Calculated properties

LiRuF5 (space group C2/c) by r²SCAN => Vzz at the Li nucleus 0.041 ×10²¹ V/m², ηQ(Li) 0.81, magnitude of the Li quadrupole coupling constant 0.040 MHz, highest Li NQR frequency 0.022 MHz, Vzz at the Ru nucleus -16.1 ×10²¹ V/m², ηQ(Ru) 0.79
BaSr2Ca2 (space group P4/mbm) by r²SCAN => Vzz at the Ba nucleus 8.88 ×10²¹ V/m², ηQ(Ba) 0.00, magnitude of the Ba quadrupole coupling constant 50.7 MHz, highest Ba NQR frequency 25.3 MHz, Vzz at the Sr nucleus -1.94 ×10²¹ V/m², ηQ(Sr) 0.49
F11 Sc2 Zr1 (space group Ibam) by r²SCAN => Vzz at the Sc nucleus -2.97 ×10²¹ V/m², ηQ(Sc) 0.77, magnitude of the Sc quadrupole coupling constant 15.8 MHz, highest Sc NQR frequency 3.18 MHz, Vzz at the Zr nucleus 6.73 ×10²¹ V/m², ηQ(Zr) 0.46
Cu5 S2 Se1 (space group I4/mmm) by r²SCAN+rVV10 => Vzz at the Se nucleus -5.20 ×10²¹ V/m², ηQ(Se) 0.00
Co1 F6 Mo1 (space group R3̄) by r²SCAN+U => Vzz at the Co nucleus 9.40 ×10²¹ V/m², ηQ(Co) 0.00, magnitude of the Co quadrupole coupling constant 95.4 MHz, highest Co NQR frequency 20.4 MHz, Vzz at the Mo nucleus 17.4 ×10²¹ V/m², ηQ(Mo) 0.00
Hf1 Nb2 Pd9 (space group I4/mmm) by r²SCAN => Vzz at the Hf nucleus -9.76 ×10²¹ V/m², ηQ(Hf) 0.00, magnitude of the Hf quadrupole coupling constant 796 MHz, highest Hf NQR frequency 170 MHz, Vzz at the Nb nucleus -3.56 ×10²¹ V/m², ηQ(Nb) 0.00
C1 Rh2 Ru1 Y1 (space group P4/mmm) by r²SCAN => Vzz at the Y nucleus 1.05 ×10²¹ V/m², ηQ(Y) 0.00, Vzz at the Ru nucleus -3.68 ×10²¹ V/m², ηQ(Ru) 0.00, magnitude of the Ru quadrupole coupling constant 40.9 MHz, highest Ru NQR frequency 12.3 MHz
Ir2 La6 Se1 Te3 (space group C2/m) by r²SCAN+rVV10 => Vzz at the Se nucleus -1.29 ×10²¹ V/m², ηQ(Se) 0.61
C4H6CuN8 (space group P21/c) by r²SCAN+rVV10 => Vzz at the Cu nucleus -9.39 ×10²¹ V/m², ηQ(Cu) 0.16, magnitude of the Cu quadrupole coupling constant 49.9 MHz, highest Cu NQR frequency 25.1 MHz
Ca2 Cu2 In1 (space group Immm) by r²SCAN => Vzz at the Ca nucleus 1.09 ×10²¹ V/m², ηQ(Ca) 0.36, magnitude of the Ca quadrupole coupling constant 1.08 MHz, highest Ca NQR frequency 0.228 MHz, Vzz at the Cu nucleus 5.27 ×10²¹ V/m², ηQ(Cu) 0.27
CaIn2GaSn (space group Cmcm) by r²SCAN => Vzz at the Sn nucleus 13.8 ×10²¹ V/m², ηQ(Sn) 0.71
Al3 Rh1 Sr2 (space group P6₃/mmc) by r²SCAN => Vzz at the Sr nucleus 4.71 ×10²¹ V/m², ηQ(Sr) 0.00, magnitude of the Sr quadrupole coupling constant 34.7 MHz, highest Sr NQR frequency 5.79 MHz, Vzz at the Rh nucleus -3.36 ×10²¹ V/m², ηQ(Rh) 0.00
Sc3Zr3MnAs2 (space group P-62m) by r²SCAN => Vzz at the Sc nucleus 0.55 ×10²¹ V/m², ηQ(Sc) 0.89, magnitude of the Sc quadrupole coupling constant 2.93 MHz, highest Sc NQR frequency 0.574 MHz, Vzz at the Zr nucleus -4.34 ×10²¹ V/m², ηQ(Zr) 0.10
Ag2Sb2S5 (space group P-1) by r²SCAN => Vzz at the Ag nucleus -6.62 ×10²¹ V/m², ηQ(Ag) 0.33, Vzz at the Sb nucleus -18.2 ×10²¹ V/m², ηQ(Sb) 0.20, magnitude of the Sb quadrupole coupling constant 238 MHz, highest Sb NQR frequency 71.0 MHz
LaFe2Si (space group R-3m) by r²SCAN => Vzz at the Si nucleus 5.83 ×10²¹ V/m², ηQ(Si) 0.00
Cu2 Ga1 Pt5 Y2 (space group P4/mbm) by r²SCAN => Vzz at the Ga nucleus -0.41 ×10²¹ V/m², ηQ(Ga) 0.00, magnitude of the Ga quadrupole coupling constant 1.69 MHz, highest Ga NQR frequency 0.847 MHz